With transition-state theory on rev-vdW-DF2//r2SCAN+rVV10, we obtain for H2 adsorbed on amorphous SiO2 with 4.1 OH per nm², carrying the product of O-H* + Ru(dmpd)2 → O-Ru(dmpd)* + Hdmpd (in-plane cell area 1.45 nm²) (remark: not checked against measurements; one patch of a glass that a learned potential made; the precursor's own reaction is doubtful; the slab has a lower form) an Ea(molecular desorption, 250 °C) in the Arrhenius rate law of 0.41 eV, a log10(k_des/s⁻¹) for molecular desorption at 150 °C of 10.6, a log10(k_des/s⁻¹) for molecular desorption at 250 °C of 11.5, a log10(k_des/s⁻¹) for molecular desorption at 350 °C of 12.2 and a log10(k_des/s⁻¹) for molecular desorption at 450 °C of 12.6.